Within DFT-r2SCAN, BaAuGa₂Ge in I-4m2 is found to have a mean Bader charge (Ba) of 1.27 e, a mean Bader charge (Au) of -0.95 e, a mean Bader charge (Ga) of 0.05 e and a mean Bader charge (Ge) of -0.42 e.

Within DFT-r2SCAN, TaNiAl in Amm2 is found to have a mean Bader charge (Ta) of 0.57 e, a mean Bader charge (Ni) of -1.62 e and a mean Bader charge (Al) of 1.06 e.

Within DFT-r2SCAN, ZrNbRu₂Si₂ in Pm is found to have a mean Bader charge (Zr) of 1.65 e, a mean Bader charge (Nb) of 1.22 e, a mean Bader charge (Ru) of -0.91 e and a mean Bader charge (Si) of -0.53 e.

Within DFT-r2SCAN, V3Ni2Rh3 in Immm is found to have a mean Bader charge (V) of 1.14 e, a mean Bader charge (Ni) of -0.32 e and a mean Bader charge (Rh) of -0.93 e.

YScZn2Sn2 in P63/mmc was studied in DFT-r2SCAN, where its mean Bader charge (Y) equals 1.63 e, its mean Bader charge (Sc) equals 1.49 e, its mean Bader charge (Zn) equals -0.44 e and its mean Bader charge (Sn) equals -1.12 e.

BaPd₆Ga₁₂ in R-3m was studied in DFT-r2SCAN, where its mean Bader charge (Ba) equals 1.26 e, its mean Bader charge (Pd) equals -0.75 e and its mean Bader charge (Ga) equals 0.27 e.

Within r2SCAN+rVV10, C₁₁H₁₄O₄ in P2₁ is found to have a mean Bader charge (C) of 0.20 e, a mean Bader charge (H) of 0.18 e and a mean Bader charge (O) of -1.18 e.

MgAu₂F₁₂ in C2/c was studied in DFT-r2SCAN, where its mean Bader charge (Mg) equals 1.81 e, its mean Bader charge (Au) equals 2.23 e and its mean Bader charge (F) equals -0.52 e.

Within DFT-r2SCAN, Y₂ZrAl in Imm2 is found to have a mean Bader charge (Y) of 1.17 e, a mean Bader charge (Zr) of -0.52 e and a mean Bader charge (Al) of -1.83 e.

C₁₂H₂₂N₂O₂S₂ in P-1 was studied in r2SCAN+rVV10, where its mean Bader charge (C) equals 0.32 e, its mean Bader charge (H) equals 0.06 e, its mean Bader charge (O) equals -1.25 e, its mean Bader charge (N) equals -1.29 e and its mean Bader charge (S) equals -0.04 e.

K₂Li₂PaTe₄ in C2/m was studied in r2SCAN+rVV10, where its mean Bader charge (K) equals 0.81 e, its mean Bader charge (Li) equals 0.87 e, its mean Bader charge (Pa) equals 1.92 e and its mean Bader charge (Te) equals -1.32 e.

Within DFT-r2SCAN, HfNi₆Ga in P4/mmm is found to have a mean Bader charge (Hf) of 1.60 e, a mean Bader charge (Ni) of -0.34 e and a mean Bader charge (Ga) of 0.44 e.

Within DFT-r2SCAN, Y₃Ga₃Ge₂ in Cmcm is found to have a mean Bader charge (Y) of 1.58 e, a mean Bader charge (Ga) of -0.72 e and a mean Bader charge (Ge) of -1.30 e.

C₁₃H₉BrF₃N in P2₁/m was studied in r2SCAN+rVV10, where its mean Bader charge (C) equals 0.22 e, its mean Bader charge (H) equals 0.05 e, its mean Bader charge (N) equals -1.29 e, its mean Bader charge (Br) equals 0.00 e and its mean Bader charge (F) equals -0.68 e.

La₁₀In₃Sn₃ in P-62m was studied in DFT-r2SCAN, where its mean Bader charge (La) equals 1.12 e, its mean Bader charge (In) equals -1.81 e and its mean Bader charge (Sn) equals -1.93 e.

FrReO4 in I41/a was studied in DFT-r2SCAN, where its mean Bader charge (Fr) equals 0.95 e, its mean Bader charge (Re) equals 2.92 e and its mean Bader charge (O) equals -0.97 e.

Within DFT-r2SCAN, CrFeCo₁₄ in P4/mmm is found to have a mean Bader charge (Cr) of 0.70 e, a mean Bader charge (Fe) of 0.34 e and a mean Bader charge (Co) of -0.07 e.

Au₄In in C2/m was studied in DFT-r2SCAN, where its mean Bader charge (Au) equals -0.24 e and its mean Bader charge (In) equals 0.96 e.

Within DFT-r2SCAN, Y₃Ni₂AuIn₃ in P-62m is found to have a mean Bader charge (Y) of 1.62 e, a mean Bader charge (Ni) of -1.25 e, a mean Bader charge (Au) of -1.36 e and a mean Bader charge (In) of -0.33 e.

BaCa2Cu in P4/mmm was studied in DFT-r2SCAN, where its mean Bader charge (Ba) equals 0.32 e, its mean Bader charge (Ca) equals 0.77 e and its mean Bader charge (Cu) equals -1.85 e.

Within r2SCAN+rVV10, C14H12BClN2O2 in C2/m is found to have a mean Bader charge (C) of 0.11 e, a mean Bader charge (H) of 0.17 e, a mean Bader charge (B) of 2.30 e, a mean Bader charge (O) of -1.47 e, a mean Bader charge (N) of -1.32 e and a mean Bader charge (Cl) of -0.27 e.

Within r2SCAN+rVV10, C9H11NOS in P-1 is found to have a mean Bader charge (C) of 0.17 e, a mean Bader charge (H) of 0.09 e, a mean Bader charge (O) of -1.16 e, a mean Bader charge (N) of -1.32 e and a mean Bader charge (S) of -0.03 e.

MgV₂O₆ in C2/c was studied in DFT-r2SCAN, where its mean Bader charge (Mg) equals 1.78 e, its mean Bader charge (V) equals 2.30 e and its mean Bader charge (O) equals -1.06 e.

NiP₄O₁₂ in C2/c was studied in r2SCAN+U, where its mean Bader charge (Ni) equals 1.64 e, its mean Bader charge (P) equals 3.86 e and its mean Bader charge (O) equals -1.42 e.

Ag₅Al₂ in C2/m was studied in DFT-r2SCAN, where its mean Bader charge (Ag) equals -0.40 e and its mean Bader charge (Al) equals 0.99 e.

Within DFT-r2SCAN, Ba2ZnSn3 in Fmmm is found to have a mean Bader charge (Ba) of 1.25 e, a mean Bader charge (Zn) of -0.22 e and a mean Bader charge (Sn) of -0.76 e.

Within r2SCAN+rVV10, C10H5N3O2 in Pna21 is found to have a mean Bader charge (C) of 0.24 e, a mean Bader charge (H) of 0.13 e, a mean Bader charge (O) of -0.48 e and a mean Bader charge (N) of -0.70 e.

Within r2SCAN+rVV10, ordered BaSe₀.₅S₀.₅ in R3m is found to have a mean Bader charge (Ba) of 1.44 e, a mean Bader charge (Se) of -1.42 e and a mean Bader charge (S) of -1.46 e.

Within r2SCAN+rVV10, AgInGa₂Br₈ in P-3 is found to have a mean Bader charge (Ag) of 0.55 e, a mean Bader charge (In) of 0.81 e, a mean Bader charge (Ga) of 1.39 e and a mean Bader charge (Br) of -0.52 e.

Within r2SCAN+rVV10, CsK₂BP₂ in C2/c is found to have a mean Bader charge (Cs) of 0.73 e, a mean Bader charge (K) of 0.79 e, a mean Bader charge (B) of -1.14 e and a mean Bader charge (P) of -0.59 e.

Y(NH₃)₅(BH₄)₃ in P6₃ was studied in r2SCAN+rVV10, where its mean Bader charge (N) equals -1.22 e, its mean Bader charge (H) equals -0.06 e, its mean Bader charge (Y) equals 2.26 e and its mean Bader charge (B) equals 1.81 e.

Within DFT-r2SCAN, La₆AgAu in I4/mmm is found to have a mean Bader charge (La) of 0.51 e, a mean Bader charge (Ag) of -1.31 e and a mean Bader charge (Au) of -1.72 e.